DFT results

According to optB88-vdW//r²SCAN+rVV10, the reaction C6H13S* + H* → HexSH at a full inhibitor layer of hexanethiol (bound by HexSH + OH* → C6H13S* + H2O; 4.2 per nm²) on amorphous HfO2 film surface with an areal OH density of 6.7/nm² (1.19 nm² surface unit cell) (remark: r2SCAN+rVV10 missed its lab check on layers' densities and losses; one patch of a glass that a learned potential made) has an activation energy Ea of 0.37 eV, a reaction energy with products adsorbed of 0.12 eV, a reaction energy with products at infinite separation of 1.45 eV and a desorption energy of the gaseous by-product of 1.33 eV.